Computed values

At the HSE06 ΔSCF on r²SCAN+rVV10 geometries level, a Zr atom (in a molecule with no bond to the surface; bonded to 3 N and 5 C) of intact adsorbed ZrCp(NMe2)3 on hydroxylated α-Al2O3(0001) surface with 15.3 bridging OH groups per nm² (coverage 0.73 per nm²) (remark: its lab check passed, but had no case like this; its calibration, in a metal, may not carry over; less sure for a transition metal in a compound) shows a binding energy Eb of the zirconium 3d5/2 level with respect to the vacuum level of the surface without adsorbates (calibrated to one measured line) of 184.53 eV.
At the r²SCAN ΔSCF on r²SCAN+rVV10 geometries level, a surface Zr atom (bonded to 6 O, and to N of the adsorbate; 1.2 Å below the adsorbate-free surface's top heavy atom) beside reacted Ta(NtBu)(NEt2)3 (split into C12H29N3Ta (on O and Zr) and C4H10N (on Zr)) on clean (-111) face of ZrO2 in the monoclinic phase (coverage 0.56 per nm²) (remark: its lab check passed, but had no case like this; its calibration, in a metal, may not carry over; other products may be lower; less sure for a transition metal in a compound) shows a binding energy Eb of the zirconium 3d5/2 level with respect to the vacuum level of the surface without adsorbates (calibrated to one measured line) of 186.22 eV.